Computed values

monoclinic AlGa₃O₆ (Cm, #8) / AM05 / energy of mixing from Ga2O3 and Al2O3 in the C2/m structure: -7.536 meV/atom